Crystal, Symmetry, Functional, Result
TaNb2Ru3, "Pmma, No. 51", r2SCAN, volumetric mass density 11.74 g/cm^3; E_hull (compound itself excluded from the hull) 4 meV atom⁻¹; cohesive energy per atom 6.97 eV atom⁻¹; total DOS at the Fermi energy 0.34 per eV per atom
SrPt3O6, "Cmmm, No. 65", r2SCAN, average volume per atom 12.4 Å3/atom
ordered Mg0.8Hg0.2(2 3 1), "I4/m, No. 87", r2SCAN, surface energy γ 0.66 J m⁻²
Ta4GaB, "P4/nbm, No. 125", r2SCAN, calculated band gap E_g 0.00 eV